Computed values

[LAK + Boltzmann transport with a constant relaxation time] L12 LaTl3 (Pm-3m), r2SCAN structure (remark: the same calculation in r2SCAN missed its lab check on Hall coefficients for a constant mean free path; the mean Hall coefficient's sign depends on the scattering that is assumed): low-field ordinary Hall constant at 295 K (positive if hole-like) = -3.17 ×10⁻¹⁰ m³/C
[PBEsol] SrAlGe (P-6m2, No. 187), r2SCAN-relaxed structure (remark: the lattice has imaginary phonons at 295 K in one or more functionals): ⟨vF⟩ = 6.27 ×10⁵ m/s
[PBE0-D3(BJ)//ωB97X-D3(BJ)] gas-phase electron-impact dissociative ionization RhCl2(NH2) + e⁻ → NH2⁺ + RhCl2 + 2e⁻ (remark: not checked against measurements; a ground state's spin is unsure): thermodynamic threshold (T = 0 K) = 13.18 eV
[r2SCAN] an O vacancy with added N near the interface of amorphous Al2O3 on amorphous InGa3Zn2O8, 1.1 Å into the amorphous InGa3Zn2O8 from interface 1 (remark: one site in one model; the glass itself may hold the carrier; includes a wider rearrangement of the stack; the same calculation in HSE06 missed its lab check): thermodynamic charge-state transition energy (+2/-1) measured from the valence band top of amorphous InGa3Zn2O8 = 1.17 eV
[ωB97M-V//r²SCAN+rVV10] NiO(100) at zero adsorbate coverage, reaction Ni* + SiF4(g) → [1 Si in Ni's place, with 2 F adsorbed]* + NiF2(g) at a top Ni atom (originally bonded to 5 O), 1.38 nm² slab cell (remark: not checked against measurements): conversion energy ΔE_conv = 2.92 eV
[ωB97M-V/SMD//B3LYP-D4] the aqueous oxidation of the Ge-Te bond of GeH2(OH)-TeGeH3 (a cluster model of GeTe) by H2O2, 3 further explicit waters, etchant at 1 mol/L, multistep oxidation (remark: this method missed its lab check; B3LYP-D4 and ωB97M-V disagree, so the saddle may be misplaced; probably too high, as this functional overestimates saddles with a long O-O bond): gas-phase electronic contribution to ΔG‡ at 25 °C = 16.1 kJ mol⁻¹, contribution of implicit solvation to the free energy of activation at 25 °C = 53.9 kJ mol⁻¹, contribution of the zero-point energy change to the free energy of activation at 25 °C = -1.2 kJ mol⁻¹, thermal enthalpy term in the activation free energy at 25 °C = 0.4 kJ mol⁻¹, -TΔS term in the Gibbs free energy barrier at 25 °C = 52.5 kJ mol⁻¹
[transition-state theory on r²SCAN+rVV10] clean C54-TiSi2(001) surface, reaction Si(nPr)(OMe)3 → C6H15O3Si* + H* (by C-H scission; Si(nPr)(OMe)3 = trimethoxy(propyl)silane), in-plane cell area 1.57 nm², pressure of the gas 10 Pa (remark: this method missed its lab check on sticking probabilities; a lower, reacted state exists; the slab has a lower form; with estimated vibrations): log10(k_−1/s⁻¹) for the reverse step at 250 °C = 10.2, log10 of the reaction probability per surface collision at 250 °C = -0.5
[ωB97X-D3(BJ)] gas-phase silylation reaction Co(CH2CHCH2)(CO)3 + SiH2Cl2 → Co(SiHCl2)(CO)3 + CH3CHCH2: molar reaction entropy ΔrS at T = 298 K and p = 1 bar = 22.9 J/(mol K), zero-point energy correction to the reaction enthalpy = 1.8 kJ mol⁻¹